DFT results

With r2SCAN, we obtain for CuCaSrBa2 (P4/mmm) a CIE L* of 82, a CIELAB red-green coordinate a* of 0.00, a CIE b* of 16 and a CIELAB chroma C* of 16.
Calculations on NbOCl3 (P42/mnm) with HSE06 yield a calculated smallest direct band-gap energy Eg,dir of 3.65 eV and a bandgap calculated with spin–orbit coupling (SOC) of 3.53 eV.
With r2SCAN+rVV10, we obtain for C5H11CuNO7S (P21) a N-site Vzz of -6.95 ×10²¹ V/m², an asymmetry parameter of the electric field gradient at N of 0.58, an absolute value of the nuclear quadrupole coupling constant of nitrogen of 3.44 MHz, a maximum nitrogen nuclear quadrupole resonance (NQR) frequency of 3.07 MHz, a Cu-site Vzz of -15.0 ×10²¹ V/m² and an asymmetry parameter of the electric field gradient at Cu of 0.11.
With r2SCAN, we obtain for AlGa5Ag4 (P2/m) a reflectance trough wavelength of 400 nm and a reflectivity at the dip of 75 %.